Computed values

| Compound | Symmetry | System | Theory | Remark | Result |
|---|---|---|---|---|---|
| Cu3PS4 | Pmn21 | interstitial Cu | DD-RSH-CAM | - | transition level (+/-) above E_v 2.02 eV; transition level (+/-) below E_c 0.56 eV |
| monoclinic Tm4O4(BO3)Cl | P21/c | boron vacancy | r²SCAN with HSE06 band edges | 4f levels left out | transition level (-/3-) above E_v 2.95 eV; transition level (-/3-) below E_c 3.58 eV |
| tetragonal Cd3SiO5 | P4/nmm | oxygen vacancy, Wyckoff 2c, x = 0.25, y = 0.25, z = 0.89 | DD-RSH-CAM | further charges may be stable | transition level (2+/0) above E_v 2.95 eV; transition level (2+/0) below E_c 0.78 eV |
| trigonal Tb2SiCl2 | P-3m1 | chlorine vacancy | HSE | 4f levels left out | donor level (+/0) above E_v 0.19 eV; donor level (+/0) below E_c 0.00 eV |
| orthorhombic In2AlN3 | Cmc21 | substitutional oxygen on the nitrogen site, 8b (0.15, 0.18, 0.6) | r²SCAN with HSE06 band edges | - | donor level (+/0) above E_v 2.04 eV; donor level (+/0) below E_c 0.02 eV |
| orthorhombic Y4GeO8 | Pnma | substitutional nitrogen on the oxygen site, Wyckoff 4c, x = 0.4, y = 0.25, z = 0.31 | HSE | - | triple donor level (3+/2+) above E_v 0.84 eV; triple donor level (3+/2+) below E_c 4.16 eV; double donor level (2+/+) above E_v 0.96 eV; double donor level (2+/+) below E_c 4.05 eV; transition level (+/-) above E_v 1.65 eV; transition level (+/-) below E_c 3.35 eV |
| tetragonal La4Si2O7S3 | I41/amd | substitutional magnesium on the lanthanum site, Wyck. 16h, x/a = 0, y/b = 0.01, z/c = 0.34 | r²SCAN with HSE06 band edges | further charges may be stable | transition level (+/-) above E_v 0.89 eV; transition level (+/-) below E_c 2.86 eV |
| triclinic Ag2Mo2O7 | - | substitutional tantalum on the molybdenum site, Wyckoff site 2i, x = 0.24, y = 0.73, z = 0.04 | DD-RSH-CAM | further charges may be stable | transition level (+/-) above E_v 1.18 eV; transition level (+/-) below E_c 2.89 eV |